Crystal  Symmetry  System  Theory  Remark  Electronic density of states near the Fermi level (within about 0.4 eV) [states/eV per atom]  Spin polarization P close to the Fermi level [%]  net spin magnetization integrated over the cell [μ_B]  Highest spin magnetic moment among all atomic sites [μ_B]
orthorhombic Fe2Cu2Ba3O5Se2  No. 69  lead substituting for copper (Pb_Cu), 1 in 4  GGA-PBEsol  not the ground state; doubtful: it relaxed to a cell whose proportions differ from the given one's by over 8%  0.307  -43.24  16.47  3.233